zincblende Si0.5Ge0.5, (110) face, 11.9 Å film, hydrogen-capped | GGA-PBE | distance between the film's outermost nuclei other than H 9.851 Å | shortest distance between two atoms other than H 2.409 Å
Ge (I4/mmm), (100) face, 10.3 Å film, hydrogen-capped | DFT-LDA | distance between the film's outermost nuclei other than H 7.846 Å | shortest distance between two atoms other than H 2.427 Å
diamond cubic Si (Fd-3m), (110) surface, 11.5 Å film, hydrogen-capped | GGA-PBEsol | distance between the film's outermost nuclei other than H 9.581 Å | shortest distance between two atoms other than H 2.345 Å
cubic diamond (C), (110) face, 15.1 Å film, hydrogen-capped | GGA-PBEsol | distance between the film's outermost nuclei other than H 13.78 Å | shortest distance between two atoms other than H 1.519 Å